1. Si2Cl6 adsorbed on a free monolayer of MoS2, with one top S in 16 missing, coverage 0.72 per nm², intact: r²SCAN+rVV10 net Bader charge on the adsorbate -0.02 e, vacuum level shift on adsorption -0.07 eV
2. HCOO adsorbed on the Ru (10-11) facet: rev-vdW-DF2 net Bader charge on the adsorbate -0.58 e, work function change on adsorption (one adsorbate per 0.93 nm²) -0.31 eV, highest harmonic wavenumber of the adsorbate 2968 cm-1
3. BH3 adsorbed on Mo(110) with a precoverage of 2.9 (CH3)3CN nm⁻², 1.75 nm² of surface per periodic cell: rev-vdW-DF2 net Bader charge on the adsorbate -0.75 e, work function change on adsorption 0.02 eV, highest harmonic wavenumber of the adsorbate 2123 cm-1
4. CH3N(CH)CHCN(CH2)CH3 adsorbed on Co(0001): rev-vdW-DF2 net Bader charge on the adsorbate -1.05 e, work function change on adsorption (one adsorbate per 0.85 nm²) -1.80 eV, highest harmonic wavenumber of the adsorbate 3032 cm-1